First-principles data

At the r2SCAN+rVV10 level, the reaction O-H* + SiH2(NEt2)2 → O-SiH2(NEt2)* + HNEt2 (first ligand exchange) on low-cristobalite SiO2(101) with 4.9 single silanol groups per square nanometre (1.63 nm² simulation cell) shows a zero-point energy correction to the activation energy from the adsorbed state of 0.08 eV, a ZPE correction to the transition state energy, referenced to the separated reactants of 0.08 eV, a ZPE(adsorbed state before reaction) − ZPE(separated reactants) of -0.01 eV and a ZPE contribution to the overall reaction energy, with reactants and products both at infinite separation of 0.03 eV.
At the r2SCAN+rVV10 level, the reaction BH2* → BH* + H* (decomposition of an adsorbed fragment; the group's H moves to a surface Si atom that is three or more bonds from its site, and its B atom bonds to a surface Si atom that is two bonds from its site) at the two atoms of one dimer (Si-BH2 and Si-H) on otherwise clean 2×1-reconstructed Si(001) under an in-plane strain of +1.5% (2.44 nm² simulation cell) (remark: a bare dimer is flat rather than buckled in some state; on this stretched face a flat dimer may be lower; other bonds change too; the surface rearranged as it relaxed) shows a zero-point correction to the activation barrier of -0.12 eV and a zero-point energy correction to the reaction energy of 0.01 eV.